* Ca2MgS3 (space group Immm): optB88-vdW hole mass (harmonic mean over directions) 0.520 m_e, median energy of the optical transitions 6.329 eV
* In2Te4S (space group C2/m): rev-vdW-DF2 hole mass (harmonic mean over directions) 0.257 m_e
* KRb3AuBr2Cl (space group Pm): HLE17 (remark: doubtful) hole mass (harmonic mean over directions) 4.076 m_e
* MgCd2SSe2 (space group Imm2): HSE06 (remark: doubtful) hole mass (harmonic mean over directions) 0.415 m_e